Compound; System; Theory; Remark; Result
amorphous Ga2O3; Ga atom (bonded to 6 O at 1.92 to 2.15 Å), defect-free, quenched sample 7; r²SCAN with semicore states; "such values missed their lab check; a learned potential made the glass"; quadrupole coupling C_Q of ⁷¹Ga 19.1 MHz
amorphous phase of In-Ga-Zn-O with 3:2:1 cation stoichiometry; "Ga atom (bonded to 4 O; 2.33 Å from the defect) at interstitial H (charge -1; as a hydroxyl; nearest metals Ga at 2.3 Å, Ga at 2.6 Å, Zn at 2.6 Å, Ga at 2.7 Å and In at 2.9 Å)"; LAK on r²SCAN geometries; "such values missed their lab check; a learned potential made the glass; it may ionize in a larger cell; metals trap two of the electrons, and in HSE06 such forms are almost never as stable as charge +1"; quadrupole coupling C_Q of ⁷¹Ga 25.3 MHz
amorphous Ga-Zn oxide (Ga:Zn = 2:1); "Ga atom (with a share of the trapped electrons; neighbours O at 1.89, 1.95 and 1.98 Å; nearest metal Ga at 2.64 Å; 1.38 Å from the defect) at an O vacancy (charge 0; the missing O was bonded to 3 Ga; nearest metals Ga at 1.4 Å, Ga at 1.5 Å, Ga at 2.8 Å, Ga at 3.4 Å and Ga at 3.6 Å)"; DFT (r2SCAN); "such values missed their lab check; a learned potential made the glass; includes a lasting rearrangement of the glass"; "quadrupole coupling C_Q of ⁷¹Ga -22.3 MHz; field-gradient asymmetry η 0.71"
amorphous In-Ga-Zn oxide (In:Ga:Zn = 2:3:1); "Ga atom (bonded to 5 O; 3.89 Å from the defect) at an O vacancy with one H 3.0 Å away (charge -1; as H on metal; the missing O was bonded to 2 Ga and 1 Zn; the metals nearest to the vacant site are Zn at 1.8 Å, In at 2.0 Å, In at 2.5 Å, Ga at 3.3 Å and Ga at 3.5 Å)"; DFT (r2SCAN); "such values missed their lab check; a learned potential made the glass; metals trap two of the electrons, and in HSE06 such forms are almost never as stable as charge +1; includes a lasting rearrangement of the glass"; "quadrupole coupling C_Q of ⁷¹Ga -11.7 MHz; field-gradient asymmetry η 0.42"